Simulation summary

orthorhombic HfSrO3(1 0 0) (space group Pnma), 8.7 Å thick / DFT (r2SCAN) / conduction band minimum below the vacuum level: 1.94 eV
SiGe (space group Pmma) / hybrid DFT (HSE06) / calculated largest energy gap near the Fermi level: 0.914 eV / calculated gap between the highest occupied and lowest unoccupied levels: 0.914 eV [measured: Si0.5Ge0.5 (alloy, amorphous): optical gap = 1.43 eV (film, hydrogenated a-Si,Ge:H, about 50 at.% Ge, magnetron sputtered, Tauc plot)]
chalcopyrite ZnGeP2(1 1 0) (space group I-42d), 3.9 Å thick / PBE+D3 (remark: doubtful: it includes the strain energy of another functional's geometry) / E_surf: 0.83 J/m2
ordered Ga0.4Al0.6Sb (space group R3m) / DFT (PBE) / unit cell dimension a: 4.405 Å / cell parameter along the c axis: 53.84 Å / ρ_calc: 4.566 g/cm³ / mean distance to the closest neighbouring atom: 2.694 Å / shortest interatomic contact: 2.686 Å